DFT results

r²SCAN gives ZrTi6Ge4 (space group R-3m) an occupation n_4d per Zr atom of 3.1, a zirconium 4d band centre (filled states only, Fermi level at zero) of -1.94 eV, an occupation n_3d per Ti atom of 2.9, a titanium 3d band centre (filled states only, Fermi level at zero) of -1.54 eV, an occupation n_4s per Ge atom of 1.4 and a germanium 4s band centre (filled states only, Fermi level at zero) of -9.01 eV.

r²SCAN gives AuInSn (space group Pnma) an occupation n_5s per Sn atom of 1.6, a tin 5s band centre (filled states only, Fermi level at zero) of -7.14 eV, an occupation n_5p per Sn atom of 2.5 and a tin 5p band centre (filled states only, Fermi level at zero) of -3.58 eV.

r²SCAN predicts that Y6SbAs2P3 (space group C2/m) has an occupation n_4d per Y atom of 1.9, an occupation n_5s per Sb atom of 1.5, an antimony 5s band centre (filled states only, Fermi level at zero) of -8.95 eV, an occupation n_5p per Sb atom of 3.8, an antimony 5p band centre (filled states only, Fermi level at zero) of -1.99 eV and an occupation n_4s per As atom of 1.5.

r²SCAN predicts that ScTiSb (space group P4/nmm) has an occupation n_5p per Sb atom of 3.9 and an antimony 5p band centre (filled states only, Fermi level at zero) of -3.62 eV.

r2SCAN+rVV10 predicts that C4H14Cl2N2S2Te (space group P-1) has an occupation n_2p per C atom of 2.9, an occupied C 2p band centre relative to the VBM of -5.77 eV, an occupation n_1s per H atom of 0.6, an occupied H 1s band centre relative to the VBM of -6.59 eV, an occupation n_2p per N atom of 3.8 and an occupied N 2p band centre relative to the VBM of -8.25 eV.

r2SCAN+rVV10 predicts that Ba3ScBi3 (space group Cmce) has an occupation n_5p per Ba atom of 6.0, an occupied Ba 5p band centre relative to the VBM of -13.63 eV, an occupation n_3d per Sc atom of 1.8, an occupied Sc 3d band centre relative to the VBM of -1.19 eV, an occupation n_6s per Bi atom of 1.8 and an occupied Bi 6s band centre relative to the VBM of -9.70 eV.

r2SCAN+U predicts that CaCuAs2O7 (space group P21/c) has an occupation n_3d per Cu atom of 9.2, an occupied Cu 3d band centre relative to the VBM of -2.87 eV, an occupation n_4s per As atom of 0.5, an occupied As 4s band centre relative to the VBM of -8.75 eV, an occupation n_4p per As atom of 1.2 and an occupied As 4p band centre relative to the VBM of -4.81 eV.

r²SCAN gives WC-type tantalum nitride an occupation n_5d per Ta atom of 3.3, a tantalum 5d band centre (filled states only, Fermi level at zero) of -3.93 eV, an occupation n_2p per N atom of 4.1 and a nitrogen 2p band centre (filled states only, Fermi level at zero) of -5.75 eV.